Simulation summary

tetragonal Cr4Te5 in I4/m, #87 by r2SCAN → magnetic moment 1.56 μB per atom
trigonal Mo3GaSe3 in P-3, #147 by r2SCAN+rVV10 → shear modulus 27 GPa, Young's modulus 67 GPa
triclinic Rb6As2TeSe3S4(1-11) in P-1, #2 by r2SCAN → surface energy 0.20 J/m²
CrV2O2F4 in Pmn21 by r2SCAN+U → density 4.29 g/cm³, energy above competing phases 42 meV/atom
MoAu5P4 in P4/mmm by r2SCAN+rVV10 → volume 17.7 Å³ per atom
orthorhombic TiHfAuO5 in Pmmn, #59 by r2SCAN+U → magnetic moment 0.00 μB per atom
monoclinic CrZrMg2 in C2/m, #12 by r2SCAN → formation energy 0.19 eV per atom
Ba2SnSiAs4 in I-42m by r2SCAN+rVV10 → calculated band gap 0.11 eV
Th2Mn3Al in R-3m, (10-11) surface by r2SCAN → surface energy 1.42 J/m²
TiNb4Te8 in P63/mmc, double counting: fixed, kelvin: 600 by PBEsol+DMFT at 600 K with a fixed double counting, paramagnetic → paramagnet's gap by DMFT 0.0 eV, mass enhancement by DMFT 1.57, electronic heat capacity coefficient γ by DMFT, per formula unit 16.7 mJ/(mol K²), paramagnet's largest lasting local moment along one axis by DMFT 0.67 μB, largest instantaneous local moment along one axis by DMFT 1.75 μB
orthorhombic Au2Ta2Ge in Cmcm, #63 by r2SCAN → volume 17.2 Å³ per atom
orthorhombic Be3B2C in Pnma, #62 by r2SCAN → magnetic moment 0.00 μB per atom
GeSe3 in P-1 by r2SCAN+rVV10 → volume 29.5 Å³ per atom
monoclinic CoLiBr2F in C2/m, #12 by r2SCAN+U → volume 19.5 Å³ per atom
orthorhombic CoFeB(031) in Fmmm, #69 by PBEsol → work function 5.03 eV
monoclinic WPtCl6 in C2/m, #12 by r2SCAN → density 4.73 g/cm³, energy above competing phases 67 meV/atom, cohesive energy 3.54 eV/atom